According to DFT (r2SCAN), CaCdZnTe2Se (C2, No. 5) (remark: without LO-TO splitting) has a highest Γ-point phonon frequency of 237 1/cm.